Simulation summary

1. antifluorite K2PtCl6 (space group Fm-3m), electrons: HSE06+SOC maximum S²σ/τ at room temperature 9.5 ×10¹⁰ W/(m K² s), maximum S²σ/τ at 600 K 24 ×10¹⁰ W/(m K² s), maximum S²σ/τ at 900 K 36 ×10¹⁰ W/(m K² s)
2. WMg2SrN4 (space group Pmn21), conduction electrons: r2SCAN+SOC maximum S²σ/τ at room temperature 4.4 ×10¹⁰ W/(m K² s), maximum S²σ/τ at 600 K 11 ×10¹⁰ W/(m K² s), maximum S²σ/τ at 900 K 19 ×10¹⁰ W/(m K² s)
3. Cu3YS3 (space group P-31m), free holes: r2SCAN+SOC maximum S²σ/τ at room temperature 13 ×10¹⁰ W/(m K² s), maximum S²σ/τ at 600 K 34 ×10¹⁰ W/(m K² s), maximum S²σ/τ at 900 K 49 ×10¹⁰ W/(m K² s)
4. BaHfF6 (space group Cmme), electrons: HSE06+SOC maximum S²σ/τ at room temperature 6.6 ×10¹⁰ W/(m K² s), maximum S²σ/τ at 600 K 15 ×10¹⁰ W/(m K² s), maximum S²σ/τ at 900 K 20 ×10¹⁰ W/(m K² s)
5. SiOF2 (space group Pnna), free holes: HSE06+SOC (remark: The holes are so heavy that they may hop rather than move in bands, which the calculation assumes) maximum S²σ/τ at room temperature 9.2 ×10¹⁰ W/(m K² s), maximum S²σ/τ at 600 K 15 ×10¹⁰ W/(m K² s), maximum S²σ/τ at 900 K 18 ×10¹⁰ W/(m K² s)
6. Y2SiO5 (space group Pnma), conduction electrons: r2SCAN+SOC maximum S²σ/τ at room temperature 12 ×10¹⁰ W/(m K² s), maximum S²σ/τ at 600 K 19 ×10¹⁰ W/(m K² s), maximum S²σ/τ at 900 K 22 ×10¹⁰ W/(m K² s)
7. Pt2AgS4 (space group P2/m), conduction electrons: r2SCAN+SOC (remark: The undoped crystal's own electrons and holes change the coefficient by 10 μV/K or more up to 10¹⁸ per cm³ at 600 K and up to 10¹⁹ at 900 K, and the second set's often at heavier doping and lower temperature too. Those values hang on the gap, and on giving electrons and holes the same relaxation time. r2SCAN usually makes a gap too narrow. HSE06 gives these bands a gap of 1.12 eV) maximum S²σ/τ at room temperature 7.1 ×10¹⁰ W/(m K² s), maximum S²σ/τ at 600 K 24 ×10¹⁰ W/(m K² s), maximum S²σ/τ at 900 K 41 ×10¹⁰ W/(m K² s)
8. Pb2OF2 (space group P42/nmc), holes: r2SCAN+SOC maximum S²σ/τ at room temperature 15 ×10¹⁰ W/(m K² s), maximum S²σ/τ at 600 K 19 ×10¹⁰ W/(m K² s), maximum S²σ/τ at 900 K 20 ×10¹⁰ W/(m K² s)
9. In2Te2Se (space group Cc), holes: HSE06+SOC (S²σ/τ)_max at room temperature subject to abs(S) ≥ 100 μV/K 5.1 ×10¹⁰ W/(m K² s)
10. Sn3S4 (space group R-3m), free holes: HSE06+SOC maximum S²σ/τ at room temperature 2.9 ×10¹⁰ W/(m K² s), maximum S²σ/τ at 600 K 1.9 ×10¹⁰ W/(m K² s), maximum S²σ/τ at 900 K 3.2 ×10¹⁰ W/(m K² s)
11. Si7C (space group P-43m), conduction electrons: HSE06+SOC (S²σ/τ)_max at room temperature subject to abs(S) ≥ 100 μV/K 1.9 ×10¹⁰ W/(m K² s), (S²σ/τ)_max at T = 600 K subject to abs(S) ≥ 100 μV/K 5.4 ×10¹⁰ W/(m K² s), (S²σ/τ)_max at T = 900 K subject to abs(S) ≥ 100 μV/K 25 ×10¹⁰ W/(m K² s)
12. ZrHf2Mg3N6 (space group C2/m), conduction electrons: HSE06+SOC maximum S²σ/τ at room temperature 11 ×10¹⁰ W/(m K² s), maximum S²σ/τ at 600 K 30 ×10¹⁰ W/(m K² s), maximum S²σ/τ at 900 K 53 ×10¹⁰ W/(m K² s)
13. AlGaZnSe4 (space group I-4), conduction electrons: HSE06+SOC maximum S²σ/τ at room temperature 2.9 ×10¹⁰ W/(m K² s), maximum S²σ/τ at 600 K 13 ×10¹⁰ W/(m K² s), maximum S²σ/τ at 900 K 31 ×10¹⁰ W/(m K² s)
14. coulsellite (AlMg3CaNa3F14), free holes: r2SCAN+SOC (remark: The holes are so heavy that they may hop rather than move in bands, which the calculation assumes) maximum S²σ/τ at room temperature 3.7 ×10¹⁰ W/(m K² s), maximum S²σ/τ at 600 K 4.2 ×10¹⁰ W/(m K² s), maximum S²σ/τ at 900 K 4.6 ×10¹⁰ W/(m K² s)
15. Bi2O2S (space group I4/mmm), holes: r2SCAN+SOC (remark: The undoped crystal's own electrons and holes change the coefficient by 10 μV/K or more up to 10¹⁹ per cm³ at 900 K, and the second set's often at heavier doping and lower temperature too. Those values hang on the gap, and on giving electrons and holes the same relaxation time. r2SCAN usually makes a gap too narrow. HSE06 gives these bands a gap of 1.27 eV) maximum S²σ/τ at room temperature 130 ×10¹⁰ W/(m K² s), maximum S²σ/τ at 600 K 180 ×10¹⁰ W/(m K² s), maximum S²σ/τ at 900 K 200 ×10¹⁰ W/(m K² s)
16. NbAl3Sr3Si2O14 (space group P321), conduction electrons: HSE06+SOC (remark: The electrons are so heavy that they may hop rather than move in bands, which the calculation assumes) maximum S²σ/τ at room temperature 16 ×10¹⁰ W/(m K² s), maximum S²σ/τ at 600 K 14 ×10¹⁰ W/(m K² s), maximum S²σ/τ at 900 K 12 ×10¹⁰ W/(m K² s)